Calculated properties

BiVS4 (P-6m2) by PBE+D3(BJ) -> DOS near EF (about ±0.2 eV) 0.669 states/eV per atom, spin polarization P close to the Fermi level -20.70 %, maximum spin magnetic moment on a single atom 0.845 μB
PtNiSi4 (R-3m), pressure: 2.5 GPa by rev-vdW-DF2 -> cell volume per atom 14.7 Å³ per atom
SnSi2Ge3 (C222_1) by PET-MAD-S 1.6 (machine-learned potential) -> polycrystalline longitudinal elastic wave velocity vl 5.111 km/s, transverse elastic wave velocity in the polycrystal 2.939 km/s, elastic Debye temperature θD 338.9 K
MoNiGeSi (P2_1/m) by PET-OMat-S (machine-learned potential) -> cell volume per atom 14.5 Å³ per atom